Calculated properties

crystal & space group & case & theory & remark & result \\
\hline
2H-WSe2 (P63/mmc) with As on 6.25% of the Se sites (2.0×10²¹ cm⁻³) & - & bulk layered crystal, periodic array of neutral dopants, at the undoped r2SCAN+rVV10 lattice, no spin-orbit coupling & HSE06 on r²SCAN+rVV10 geometries & not checked against measurements; the sampled k-points may miss some valleys & Fermi level position below the valence band maximum of the undoped host at the same hole concentration with a jellium background 0.478 eV \\
Pb2ZrTiO6 & R3m, no. 160 & Cu(i) defect & DD-RSH-CAM & this charge state isn't settled & nearest-neighbor Cu-O distance (charge state +3) 1.86 Å; nearest-neighbor Cu-O distance (charge state +2) 1.95 Å; nearest-neighbor Cu-O distance (charge state +1) 2.11 Å; nearest-neighbor Cu-O distance (charge state -1) 1.94 Å \\